Calculated properties

crystal & space group & system & theory & result \\
\hline
h-GaTe & - & indium-for-gallium substitution (In_Ga), site fraction 1/16 & rVV10 & density of states within about 0.4 eV of the Fermi energy 0.044 states/eV per atom \\
NbSn2S6 & - & neutral S vacancy (next to 1 Nb and 2 Sn) in a sheet, 27-atom cell & DFT (PBEsol) & density of states within about 0.4 eV of the Fermi energy 0.265 states/eV per atom \\
Ir1 Mg3 Zn8 & No. 156 & silver-for-magnesium substitution (Ag_Mg) (next to 4 Mg and 12 Zn), site fraction 1/9 & MS-B86bl & density of states within about 0.4 eV of the Fermi energy 0.239 states/eV per atom \\
Ag1 Al1 Au2 Te4 & No. 121 & - & r2SCAN meta-GGA & density of states within about 0.4 eV of the Fermi energy 0.527 states/eV per atom \\
Ga1 In8 Pt3 & No. 221 & - & rev-vdW-DF2 & density of states within about 0.4 eV of the Fermi energy 0.342 states/eV per atom \\
Ga5 Ir1 Zr3 & No. 157 & - & rev-vdW-DF2 & density of states within about 0.4 eV of the Fermi energy 0.428 states/eV per atom \\
VPt6Pd & P4/mmm & - & DFT-LDA & density of states within about 0.4 eV of the Fermi energy 1.109 states/eV per atom \\
HfFe4Pt & F-43m & - & DFT (PBEsol) & density of states within about 0.4 eV of the Fermi energy 0.983 states/eV per atom; spin polarisation in the vicinity of the Fermi level -21.86 %; maximum site-projected spin moment 1.962 μ_B \\
Ca1 In1 Pd1 Pt1 & No. 216 & - & DFT (PBEsol) & density of states within about 0.4 eV of the Fermi energy 0.455 states/eV per atom \\
La2 Sn2 Sr1 & No. 127 & lead-for-tin substitution (Pb_Sn), site fraction 1/12 & vdW-DF-cx & density of states within about 0.4 eV of the Fermi energy 0.810 states/eV per atom \\
lacunar spinel V4GeSe8 & No. 216 & - & BLYP & density of states within about 0.4 eV of the Fermi energy 0.442 states/eV per atom; spin polarisation in the vicinity of the Fermi level -35.36 %; maximum site-projected spin moment 1.138 μ_B \\
Fe2 Ge1 & No. 189 & - & DFT (PBEsol) & density of states within about 0.4 eV of the Fermi energy 0.759 states/eV per atom; spin polarisation in the vicinity of the Fermi level -57.14 %; maximum site-projected spin moment 2.282 μ_B \\
Fe5 Rh3 & No. 229 & - & HSE06 hybrid DFT & density of states within about 0.4 eV of the Fermi energy 0.171 states/eV per atom; spin polarisation in the vicinity of the Fermi level -14.94 %; maximum site-projected spin moment 3.495 μ_B \\
Ti2AlC MAX phase & No. 194 & molybdenum-for-titanium substitution (Mo_Ti), site fraction 1/16 & r2SCAN meta-GGA & density of states within about 0.4 eV of the Fermi energy 0.380 states/eV per atom \\
As1 Ga2 N1 & No. 6 & phosphorus-for-nitrogen substitution (P_N) (site 3 of 3), site fraction 1/6 & HSE06 hybrid DFT & density of states within about 0.4 eV of the Fermi energy 0.044 states/eV per atom \\
Ge2 S3 Sb1 & No. 2 & tellurium-for-antimony substitution (Te_Sb), site fraction 1/6 & HSE06 hybrid DFT & density of states within about 0.4 eV of the Fermi energy 0.150 states/eV per atom \\